DFT results

- SrCaF4 [P4/mmm], neutral Ca vacancy, 48-atom cell: hybrid DFT (HSE06) calculated largest gap near EF 8.557 eV, calculated E_gap (HOMO-LUMO) 0.000 eV, net spin magnetisation per cell 2 μB, maximum atom-resolved spin moment 0.203 μB